Simulation summary

HSE06 hybrid DFT predicts that tetragonal AsCuGa2Te2 (#119) has a theoretical minimum vertical band gap of 0.928 eV.

r²SCAN+SOC predicts that rock-salt TaC (Fm-3m) (+1.6% biaxial strain in the (110) plane) (remark: doubtful) has an E_strained − E_unstrained of 11.50 meV/atom.

r2SCAN meta-GGA gives monoclinic Ga2S3 (Cc) (-1% uniaxial strain along [010]) an E_strained − E_unstrained of 0.393 meV/atom and a uniaxial stress (tension positive) of -0.574 GPa.

GGA-PBEsol predicts that trigonal S2TeZn3 (#156) (remark: without LO-TO splitting) has a highest phonon wavenumber at q = 0 (without LO–TO splitting) of 328 cm-1.

r²SCAN50 predicts that rhombohedral GeKSb (#160) has a theoretical energy gap of 2.61 eV.

HSE06+D3(BJ) predicts that orthorhombic F3P (#40) (at 1.5 GPa) has a lowest ω_opt(Γ) (< 0 if imaginary) of 55.59 cm-1.

r2SCAN meta-GGA gives NaLi2N (I-4m2) a theoretical energy gap of 0.45 eV.

GGA-PBEsol predicts that hexagonal P3Ta2 (#187) (at the lattice parameters of Mo2P3) (remark: doubtful) has a ρλ figure of merit for c-axis transport of 20.28 10⁻¹⁶ Ω m².